Task: estimate the PBE+D3(BJ) result for a neutral Se vacancy (site 3 of 4) in MoSe₈W₃ [P6̄m2] (36-atom cell, from the pure elements).
Answer: E_form 3.2 eV

Task: estimate the PBEsol result for a neutral Te vacancy in a sheet of molybdenum ditelluride (MoTe₂) (36-atom cell, Te-rich).
Answer: E_form 2.5 eV

Task: estimate the PBEsol result for a neutral Nb-on-Ta antisite in Li2TaNbO6 [R3] (40-atom cell, from the pure elements).
Answer: E_form 0.6 eV

Task: estimate the PBE+D3(BJ) result for the neutral N self-interstitial in zinc blende gallium nitride (32-atom cell, N-rich) (remark: doubtful: it includes the strain energy of another functional's geometry).
Answer: E_form 5.1 eV

Q: What does r2SCAN+D3(BJ) give for a neutral As vacancy (site 5 of 6) in AlAs₂Ga [P3m1] (36-atom cell, from the pure elements) (remark: doubtful: it includes the strain energy of another functional's geometry)?
A: The E_form is 3.9 eV.

Q: What does PBE+D3(BJ) give for a neutral Te-on-Ga antisite (site 2 of 3) in InGa3TeSe3 [P3m1] (under +2% of biaxial strain in the (0001) plane (on the ordered crystal's own axes), 32-atom cell, from the pure elements)?
A: The E_form is 2.2 eV.

Q: What does r2SCAN+D3(BJ) give for a neutral S vacancy in rock-salt CdS [Fm-3m] (32-atom cell, S-rich) (remark: doubtful: it includes the strain energy of another functional's geometry)?
A: The E_form is 3.3 eV.

Q: What does PBE give for a neutral As-on-P antisite (site 1 of 3) in Ga5AlP3As3 [P1] (36-atom cell, from the pure elements) (remark: doubtful: it includes the strain energy of another functional's geometry)?
A: The E_form is 0.4 eV.

Q: What does PET-OMat-S+D3(BJ) (machine-learned potential) give for a neutral Se vacancy (3-fold site) in BiSbSeTe₂ [P1] (30-atom cell, from the pure elements)?
A: The E_form is 1.8 eV.

Task: estimate the PBEsol result for a neutral Al vacancy (next to 1 As and 3 P) in Al₅AsP₄ [Cm] (30-atom cell, from the pure elements) (remark: doubtful: it relaxed to a cell whose proportions differ from the given one's by over 8%).
Answer: E_form 4.8 eV

Task: estimate the PBE result for a neutral Ga-on-Al antisite (site 1 of 2) in GaAl2BN4 [Fmm2] (32-atom cell, from the pure elements).
Answer: E_form 1.9 eV

Q: What does MACE-MPA-0+D3(BJ) (machine-learned potential) give for a neutral In vacancy (site 2 of 4) in In₄SSe₂Te [P3m1] (32-atom cell, from the pure elements)?
A: The E_form is 2.7 eV.